Simulation summary

AM05 gives a gold substitutional on palladium in orthorhombic PdSr2O3 (space group Immm, #71) (sublattice concentration 1/5) (remark: doubtful: it includes the strain energy of another functional's geometry) a substitution energy of 1.08 eV.

r2SCAN predicts that S substituting for Se (site 8 of 8) in Cd5Hg2ZnSe8 (space group P1) (1 in 16) has a calculated widest gap near the Fermi level of 0.649 eV and a calculated gap between filled and empty levels of 0.649 eV.

vdW-DF-cx predicts that a (10-10) slab of wurtzite AlP (space group P63mc, #186) (10.1 Å thick layer) has an electron affinity of 3.98 eV.

PBE predicts that covellite CuS (remark: doubtful: it includes the strain energy of another functional's geometry) has a formation energy of -0.20 eV/atom. In the lab, it shows a formation enthalpy of -53 kJ/mol (hexagonal).